{"formula": "one additional H atom incorporated in an amorphous Ta36Si14N50 matrix", "case": "average over structural realizations", "xc": "r2SCAN on a learned potential's geometries", "remark": "a learned potential made the glass", "mean hop length along the easiest endless path [Å]": 1.7}
{"formula": "an extra O atom in amorphous TiSi", "case": "mean over cells", "xc": "r2SCAN on a learned potential's geometries", "remark": "a learned potential made the glass", "mean hop length along the easiest endless path [Å]": 1.4}